First-principles data

crystal & case & method & remark & layer-projected DOS at the Fermi energy, cation layer 1 [per eV per cation] & layer-projected DOS at the Fermi energy, cation layer 2 [per eV per cation] & layer-projected DOS at the Fermi energy, cation layer 3 [per eV per cation] & layer-projected DOS at the Fermi energy, cation layer 4 [per eV per cation] & layer-projected DOS at the Fermi energy, cation layer 5 [per eV per cation] & layer-projected DOS at the Fermi energy, cation layer 6 [per eV per cation] \\
\hline
Ru/o-HfO$_2$/Ru stack in short circuit ((111)-oriented Pca2_1 film, (0001)-oriented metal) & 6 cation planes thick, hcp Ru strained to fit the film, abrupt single-domain model, polarization counted from cubic fluorite, with 1 O added for each outermost cation at its top interface, polarized toward the top interface, planes counted from the interface that the polarization points away from & r2SCAN+rVV10 & not checked against measurements & 0.082 & 0.0040 & 0.00018 & 6.6e-05 & 0.00083 & 0.016 \\
wurtzite-type Ga$_{0.67}$Sc$_{0.33}$N(0001) capacitor with Al-terminated RhAl(001) electrodes at zero bias & 8 cation layers, ordered alloy with the minority cation in zigzag chains, CsCl-structure RhAl electrodes strained to the film's in-plane lattice, abrupt interfaces, single domain, layer 1 at the interface the polarization points away from & r2SCAN+rVV10 & not checked against measurements & 0.040 & 0.0030 & 0.00076 & 0.00014 & 0.00012 & 0.00093 \\
wurtzite-type Al$_{0.67}$Sc$_{0.33}$N(0001) capacitor with Ti-terminated TiN(111) electrodes at zero bias & 8 cation planes thick, ordered alloy with zigzag chains of the rarer cation, rock-salt TiN strained to fit the film, abrupt single-domain model, with Ru in place of the metal of the electrode's first plane at its top interface, polarized away from the top interface, planes counted from the interface that the polarization points away from & r2SCAN+rVV10 & not checked against measurements; the electrode is strained by up to 5.6%; an electrode reconstructed & 0.022 & 0.0014 & 0.00029 & 7.4e-05 & 0.00027 & 0.0013 \\
W/o-HfO$_2$/W stack in short circuit ((001)-oriented Pca2_1 film, (110)-oriented metal) & 8 cation planes thick, bcc W strained to fit the film, abrupt single-domain model, polarization counted from cubic fluorite, with 1/2 O added and 1/2 H added for each outermost cation at its top interface, polarized toward the top interface, planes counted from the interface that the polarization points away from & r2SCAN+rVV10 & not checked against measurements & 0.10 & 0.0058 & 0.00027 & 1.8e-05 & 2.3e-05 & 0.00026 \\
W/o-Hf$_{0.5}$Zr$_{0.5}$O$_2$/W stack in short circuit ((001)-oriented Pca2_1 film, (110)-oriented metal) & 8 cation planes thick, ordered alloy, bcc W strained to fit the film, abrupt single-domain model, polarization counted from cubic fluorite, with Nb in place of the metal of the electrode's first plane at its top interface, polarized toward the top interface, planes counted from the interface that the polarization points away from & r2SCAN+rVV10 & not checked against measurements & 0.11 & 0.0070 & 0.00039 & 3.9e-05 & 0.00013 & 0.0016 \\